Calculated properties

Calculations on Ge on Zr's site next to N on O's site in monoclinic ZrO2 in P21/c (charge +1, at a 3-fold site of O, C1 symmetry, local vibrational mode: the only one, mainly a stretch of O-N) with PBEsol at r2SCAN's lattice (remark: its lab check passed, but had no case like this) yield a harmonic wavenumber ν̃ of 873 cm-1.

With HSE06//r2SCAN+rVV10, we obtain for the removal of one surface atom as PI3(g) on clean InP(110) surface after uptake of 8.2 I atoms/nm² (1.47 nm² cell) (remark: not checked against measurements; a rebuilt layer, which a real surface needn't reach; an upper bound) a ΔE$_{removal}$ at the most favorable site found, with any ligands drawn from the surface of 2.93 eV.

Calculations on interstitial H near the interface of SiO$_{2}$ on Si$_{0.5}$Ge$_{0.5}$(001) strained to Si (5.4 Å into the amorphous SiO2 from interface 1, bonded to 1 O at charge +1, bonded to 1 Si at charge -1) with DFT-HSE06 (remark: one site in one model; one charge is only metastable; its depth differs with its charge; this method missed its lab check; includes rebonding) yield an offset ΔQ of the potential energy minima in the configuration coordinate diagram, +1/0 of 5.9 amu^½ Å.

With binary-encounter-Bethe (BEB) theory on G0W0 levels//ωB97X-D3(BJ), we obtain for gaseous LaCl2(OiPr) (name: dichloro(isopropoxo)lanthanum) (remark: not checked against measurements) a total electron-impact ionization cross section at 12 eV of 0.871 Å², a total electron-impact ionization cross section at 15 eV of 3.97 Å², a total electron-impact ionization cross section at 20 eV of 9.28 Å², a total electron-impact ionization cross section at 30 eV of 16.4 Å², a total electron-impact ionization cross section at 50 eV of 22.1 Å² and a total electron-impact ionization cross section at 70 eV of 23.2 Å².